Simulation summary

According to HISS, the (001) facet of Cu₇GaAl₄ in P-1 (6.3 Å thick layer) (remark: doubtful: it includes the strain energy of another functional's geometry) has a surface energy of 1.1 J/m².
At the r²SCAN level, In on the Zn site (site 4 of 6) in AgZn₃GaS₅ in P1 (1 of 12 replaced) shows a lattice constant a of 6.374 Å, a lattice constant b of 6.725 Å, a lattice constant c of 10.28 Å, a mean distance from the doped site to its 4 nearest neighbours of 2.625 Å and a change in volume per atom of 1.944 %.
At the rev-vdW-DF2 level, ordered Si₀.₇₅Ge₀.₂₅S₂ in I-42m shows an energy of formation of -0.6 eV per atom.
At the r²SCAN level, Sb on the P site (next to 4 Al) in GaAl₂P₃ in P6₃mc (1 of 18 replaced) shows a computed widest gap near the Fermi level of 1.609 eV and a computed gap between filled and empty levels of 1.609 eV.